Computed values

HSE06 gives monoclinic MgZn3STe3 in Pm a calculated E_gap of 1.5 eV.

r2SCAN+SOC predicts that GeSi7 in P3m1 has a calculated E_gap of 0.5 eV.

optB88-vdW predicts that trigonal calcium lanthanum platinum arsenide CaLaPt2As2 in P-3m1 has a calculated E_gap of 0.0 eV.

HISS gives rhombohedral CaPS3 in R-3 a calculated E_gap of 4.4 eV.